[r²SCAN on HSE06 geometries] m-ZrO₂, substitutional Ti impurity at the Zr site, charge -1, spin 1/2, about C1 symmetry, nucleus: O with 2 Zr at 2.04 to 2.06 Å and 1 Ti at 2.06 Å, 2.06 Å from the atom with the most spin: nuclear quadrupole coupling constant of ¹⁷O = -0.58 MHz, ∫(ρ↑ − ρ↓) dV over the atom's Voronoi cell = -0.004 electrons
[r²SCAN on HSE06 geometries] MgO, substitutional Ti impurity at the Mg site neighboring a substitutional B impurity at the Mg site, charge +1, spin 1, about C1 symmetry, nucleus: O with 5 Mg at 2.09 to 2.13 Å and 1 Ti at 2.13 Å, 2.13 Å from the atom with the most spin: nuclear quadrupole coupling constant of ¹⁷O = 0.57 MHz, ∫(ρ↑ − ρ↓) dV over the atom's Voronoi cell = 0.037 electrons
[r²SCAN on HSE06 geometries] monoclinic HfO₂ (#14), substitutional Zr impurity at the Hf site neighboring a substitutional Mg impurity at the Hf site, charge -1, spin 1/2, about C1 symmetry, nucleus: O with 3 Hf at 2.04 to 2.18 Å, 2.71 Å from the atom with the most spin (remark: this charge is never the stable one; the sign means little, as η is near 1): nuclear quadrupole coupling constant of ¹⁷O = 1.25 MHz
[HSE] sapphire (Al₂O₃), substitutional Hf impurity at the Al site neighboring a substitutional Hf impurity at the Al site, charge 0, spin 1, about Ci symmetry, nucleus: O with 2 Al at 1.77 to 1.86 Å and 2 Hf at 2.07 to 2.11 Å, 2.07 Å from the atom with the most spin, mean of 2 alike (remark: the ground state is unsure; the sign means little, as η is near 1): nuclear quadrupole coupling constant of ¹⁷O = -1.83 MHz, EFG asymmetry parameter η = 0.95
[r²SCAN on HSE06 geometries] rutile TiO₂ (#136), substitutional Os impurity at the Ti site, charge +2, spin 1, about C2h symmetry, nucleus: O with 1 Os at 1.95 Å and 2 Ti at 2.00 to 2.01 Å, 1.95 Å from the atom with the most spin, mean of 2 alike: nuclear quadrupole coupling constant of ¹⁷O = -3.59 MHz, ∫(ρ↑ − ρ↓) dV over the atom's Voronoi cell = 0.142 electrons